Simulation summary

* tetragonal Cd$_{2}$ZnZr$_{2}$ (I4/mmm, tetragonal), fixed Mg$_{2}$Zr$_{2}$Zn cell: GGA-PBEsol ρ(300 K) 26.9 μΩ·cm
* tetragonal Cu$_{2}$Pd$_{3}$V (P4/mmm, tetragonal): GGA-PBEsol ρ(300 K) 17.8 μΩ·cm